First-principles data

1. 4H-SiC (P6₃mc), F–P complex (F_{C}–P_{C}), 4H host, spin-1/2 pair with charge +1 on two quasi-cubic carbon sites, roughly C1 symmetry: PBEsol on HSE06 geometries N↑ − N↓ summed over all C atoms 0.28 electrons, N↑ − N↓ summed over all F atoms 0.05 electrons, N↑ − N↓ summed over all P atoms 0.02 electrons, N↑ − N↓ summed over all Si atoms 0.65 electrons